The reaction O-H* + HfCpCl3 → O-HfCl3* + CpH (HfCpCl3 = trichloro(cyclopentadienyl)hafnium) at a full inhibitor layer of bis(dimethylamino)dimethylsilane (bound by SiMe2(NMe2)2 + H* → SiC4H12N* + C2H7N; 1.7 per nm²) on amorphous HfO2 with 6.7 OH/nm² (1.19 nm² cell, gas at 10 Pa) was studied in transition-state theory on HSE06-D3(BJ)//r2SCAN+rVV10 (remark: not checked against measurements; one patch of a glass that a learned potential made; with estimated vibrations), where its log10 of the net rate per site in s⁻¹, ignoring competing reactions (150 °C) equals -8.9, its log10 of the net rate per site in s⁻¹, ignoring competing reactions (250 °C) equals -7.6 and its log10 of the net rate per site in s⁻¹, ignoring competing reactions (350 °C) equals -6.7.
Within LAK on r2SCAN geometries, an In atom (bonded to 5 O; 3.00 Å from the defect) at interstitial H (charge -1; as a hydroxyl; nearest metals Ga at 2.5 Å, Zn at 2.5 Å, Ga at 2.6 Å, In at 3.0 Å and Zn at 3.4 Å) in a-InGaZnO (In:Ga:Zn = 1:3:2) (remark: such values missed their lab check, which had only other elements; a learned potential made the glass; metals trap two of the electrons, and in HSE06 such forms are almost never as stable as charge +1; the sign means little, as η is near 1) is found to have a quadrupole coupling C_Q of ¹¹⁵In of -213 MHz.
Within HSE, Si-site Nb (Nb_Si) in β-N4Si3 (in its lowest form at each charge) (remark: not checked against measurements) is found to have a change in formation energy at a hydrostatic volume change of -1.5% (charge +1, Fermi level at the valence band top) of 216 meV, a change in formation energy at a hydrostatic volume change of +1.5% (charge +1, Fermi level at the valence band top) of -212 meV, a change in formation energy at -2% biaxial strain in the (001) plane (charge +1, Fermi level at the valence band top) of 337 meV, a change in formation energy at +2% biaxial strain in the (001) plane (charge +1, Fermi level at the valence band top) of -386 meV, a change in formation energy at -1% strain under uniaxial stress along [100] in the most favourable orientation (charge +1, Fermi level at the valence band top) of 21 meV and a change in formation energy at +1% strain under uniaxial stress along [100] in the most favourable orientation (charge +1, Fermi level at the valence band top) of -94 meV.
Within r²SCAN, Al2O3 (space group No. 167) (corundum-type structure, in tension along [0001], other stresses relaxed) (remark: not checked against measurements; in r2SCAN an instability sets in before the peak) is found to have an engineering tensile strain at the peak stress of 20 %.